{"compound": "thallium chromium fluoride (TlCrF4)", "space_group": "C2/c, No. 15", "method": "r2SCAN+U", "average vibrational frequency of the thallium atoms [cm-1]": 46, "average vibrational frequency of the chromium atoms [cm-1]": 338, "average vibrational frequency of the fluorine atoms [cm-1]": 293}